{"formula": "antiperovskite Fe4N", "xc": "RPBE", "spin moment per Fe atom [μB]": 3.01, "experiment": "ordered moment = 2.98 μB (fcc, for Fe, 300 K, one of two Fe sublattices)"}